Simulation summary

At the ωB97X-D3(BJ) level, gaseous SiMe3Br⁺ (doublet, cation of: bromotrimethylsilane) shows a largest C–Si–C bond angle of 120 °.